Calculated properties

rev-vdW-DF2 predicts that MoF* → Mo* + F* on Mo(321) has a Mo–F distance in the transition state, breaking bond of 2.64 Å, a magnitude of the imaginary frequency at the transition state in the rigid-slab approximation of 152 cm⁻¹, a Bader charge on the adsorbate in the transition state (net) of -0.67 e and a ZPE correction to E_a,fwd of -0.02 eV.